formula & symmetry & system & method & remark & result \\
\hline
bare CoSi2(111), ending in a Si-Co-Si trilayer & - & N atom (bonded to 2 C and Hf, and to Si of the surface; one of 3 alike) of intact adsorbed HfCp(NMe2)3, coverage 0.91 per nm² & RPBE ΔSCF on r2SCAN+rVV10 geometries & its lab check passed, but had no case like this & N 1s BE (vs. E$_{F}$, one-point calibration to experiment) 399.12 eV \\
3C-gallium monophosphide & - & Ga$_\text{i}$ defect, charge 0, spin 1/2, about Cs symmetry, nucleus: P with 4 Ga at 2.35 to 2.36 Å, 5.31 Å from the atom with the most spin, mean of 2 alike & HSE06 & this charge is never the stable one; the state is in doubt & net spin within the atom's Voronoi cell 0.013 electrons; s-orbital spin population in the atom's PAW sphere 0.002 electrons; p-projected spin magnetization within the atom's PAW sphere 0.006 electrons \\
gaseous Cu(CH3O)(acac) & - & acac: acetylacetonate & ωB97X-D3(BJ) & - & permanent dipole moment 4.07 D \\
Cu4 cluster adsorbed on monolayer WSe$_{2}$ & - & unreacted adsorbed state & rev-vdW-DF2 & the same calculation in r2SCAN+rVV10 missed its lab check & energy of the heaped or upright form less the flat-lying form -0.04 eV \\
4H-carborundum & - & B$_\text{Si}$ defect, most stable configuration of each charge state & HSEsol & not checked against measurements & relaxation volume ΔV$_{rel}$ of the 0 charge state -4.6 Å3; strain derivative of the formation energy in charge state 0 under tensile biaxial strain in the (001) plane 119 meV/%; strain derivative of the defect formation energy for uniaxial stress along [100] (tensile strain positive), charge state 0, minimum over defect orientations 42 meV/%; maximum ∂E$_{form}$/∂ε over orientations, uniaxial tension along [100] with lateral relaxation, charge state 0 56 meV/% \\
amorphous InGaZnO4 & - & O atom (neighbours Ga at 1.79 Å (which has 4 O), Zn at 1.91 Å (4 O), Zn at 1.93 Å (4 O)), defect-free, quenched sample 5, 1 eV broadening, energy scale calibrated to ZnO's measured peak & LAK with a full core hole on r2SCAN geometries & not checked against measurements; a learned potential made the glass & O K-edge σ$_{abs}$ at peak 1 of 3 0.59 Mb; cross section at the 2nd of 3 maxima in the O K-edge NEXAFS 1.00 Mb; O K-edge XANES peak cross-section (peak 3 of 3) 1.04 Mb \\
amorphous In-Ga oxide (In:Ga = 1:5) & - & In atom (bonded to 6 O; 3.06 Å from the defect) at interstitial H (charge -1; as H on metal; nearest metals Ga at 1.7 Å, In at 2.3 Å, Ga at 2.5 Å, In at 2.8 Å and In at 3.1 Å) & r2SCAN & such values missed their lab check, which had only other elements; a learned potential made the glass; usually not the lowest form at this charge & ¹¹⁵In nuclear quadrupole coupling constant (C_Q) -156 MHz; EFG tensor asymmetry 0.87 \\
a 2-atom Al cluster on bare β-Mo2N(001) & - & lowest form found, unreacted with the surface & RPBE & the same calculation in r2SCAN+rVV10 missed its lab check & binding energy per atom relative to isolated adatoms (positive = bound) 0.05 eV; ΔE for detaching one adatom to infinite separation on the surface 0.10 eV; energy per atom relative to the bulk metal -0.12 eV; E$_{bind}$ per atom, free-atom reference (positive = stable) 3.27 eV \\
cubic columbium carbide & No. 225 & copper diffusing by the vacancy mechanism, substitutional on the C site, paired with V_C & RPBE on r2SCAN geometries & the same calculation in r2SCAN missed its lab check; the ideal crystal is unstable in this method & extrinsic diffusion activation energy (fixed vacancy concentration) 2.52 eV \\
tetragonal moly disilicide & No. 139 & W impurity, chemical potentials bounded by the elemental phases or spontaneous vacancy formation, competing compounds not considered & PBEsol on r2SCAN geometries & not checked against measurements; may not be converged with the cell's size; this route is in doubt & equilibrium interstitial diffusion activation energy Q in the Mo-rich limit, measured from its lowest-energy site 8.79 eV; equilibrium interstitial diffusion activation energy Q in the Si-rich limit, measured from its lowest-energy site 10.59 eV \\
an adatom of Au on free-standing monolayer h-BN & - & - & r2SCAN+rVV10+SOC & such values missed their lab check & trap level E$_{t}$ − E$_{v}$ (+1/0) -0.20 eV; ε(+1/0) − E$_{vac}$ -6.24 eV; trap level E$_{t}$ − E$_{v}$ (0/−1) 2.96 eV; ε(0/-1) − E$_{vac}$ -3.08 eV \\
dissociative attachment process e + WF$_{3}$(OH) → F + WF$_{2}$(OH)⁻ in the gas phase & - & - & ωB97M-V//ωB97X-D3(BJ) & not checked against measurements & thermodynamic threshold energy at 0 K 4.48 eV \\
the reaction SiClF* → SiF* + Cl* on Ni/Si-terminated NiSi(010) (axes b < a < c) & - & - & harmonic transition-state theory on rev-vdW-DF2 & this method missed its lab check on barriers; the surface itself rearranges & log₁₀ of the forward rate constant k$_{f}$ (s⁻¹) at 200 °C 8.3; log₁₀ of the forward rate constant k$_{f}$ (s⁻¹) at 300 °C 9.1; log₁₀ of the forward rate constant k$_{f}$ (s⁻¹) at 400 °C 9.6; lg(k$_{rev}$/s⁻¹) at 300 °C, site-normalised, unit coverages 5.9 \\
NaCl-type GaN with zinc substituting for 8.33% of the cations and oxygen for 8.33% of the anions & - & zero pressure, one Ga$_{44}$Zn$_{4}$N$_{44}$O$_{4}$ SQS & HSE06 on r2SCAN+rVV10 geometries & the same calculation in r2SCAN+rVV10 missed its lab check & relative energy with respect to the wurtzite phase 871.3 meV per formula unit \\
H$_{2}$PO$_{4}$⁻-promoted Si–O bond hydrolysis of the SiO$_{2}$ cluster model Si(OH)$_{2}$F-OSiH$_{3}$ in water & - & 3 added explicit waters, c(etchant) = 1 mol/L, along the associative path & ωB97M-V/C-PCM//B3LYP-D4 & this method missed its lab check; the change with temperature is unreliable & per-bond log10 TST rate (rate in s⁻¹) for 1 M etchant at T = 80 °C 4.2; per-bond log10 TST rate (rate in s⁻¹) for 1 M etchant at T = 160 °C 3.9 \\
a-In-Ga-Zn-O (In:Ga:Zn = 2:1:3) containing an H_i defect & - & charge state -1, present as –OH, cation shell of O: Zn (1.97 Å), Ga (2.18 Å), In (2.26 Å), second O neighbor of H at 1.6 Å & r2SCAN & a learned potential made the glass; this method's wavenumbers just missed their lab check & harmonic O-H stretching frequency 2810 1/cm; O–H bond length 1.009 angstrom; Bader atomic charge of H 0.61 e \\